Calculated properties

## AlGa$_{2}$Zr [I$\bar{4}$m2]
SevenNet-l3i5 (machine-learned potential) results
remark: without LO-TO splitting
top zone-centre optical mode: 264 cm⁻¹

## InIrY$_{2}$ [P4/mmm]
PET-OMAD-S (machine-learned potential) results
remark: without LO-TO splitting
top zone-centre optical mode: 178 cm⁻¹

## cesium hexafluoroosmate(V) (CsOsF$_{6}$) [R$\bar{3}$]
r²SCAN results
remark: without LO-TO splitting
top zone-centre optical mode: 674 cm⁻¹

## MnTiBaAs$_{2}$O [Pmmm]
PBEsol results
remark: without LO-TO splitting
top zone-centre optical mode: 487 cm⁻¹

## zirconium dialuminide (ZrAl$_{2}$) [P6/mmm], -1.5% uniaxial strain parallel to [1$\bar{1}$00]
vdW-DF3-opt2 results
remark: without LO-TO splitting
top zone-centre optical mode: 420 cm⁻¹

## In$_{2}$RhPt [P4/mmm]
HSE06 results
remark: without LO-TO splitting
top zone-centre optical mode: 190 cm⁻¹

## Ca$_{3}$BN$_{3}$ [P4/mmm]
HSEsol results
remark: without LO-TO splitting
top zone-centre optical mode: 1755 cm⁻¹

## palladium diantimonide (PdSb$_{2}$) [Pnnm], -2.4% uniaxial strain parallel to [010]
PET-OMAD-S (machine-learned potential) results
remark: without LO-TO splitting
top zone-centre optical mode: 214 cm⁻¹

## Au$_{2}$MgSiSe$_{4}$ [Pmn2$_{1}$]
r²SCAN results
remark: without LO-TO splitting
top zone-centre optical mode: 426 cm⁻¹

## InPd$_{2}$Zn [Fm$\bar{3}$m]
HISS results
remark: without LO-TO splitting
top zone-centre optical mode: 172 cm⁻¹

## Ga$_{2}$CuLa [R$\bar{3}$m]
HSE12s results
remark: without LO-TO splitting
top zone-centre optical mode: 199 cm⁻¹

## Ta2NbWRu2 [Cmmm], at 20 GPa
MACE-MPA-0 (machine-learned potential) results
remark: without LO-TO splitting
top zone-centre optical mode: 252 cm⁻¹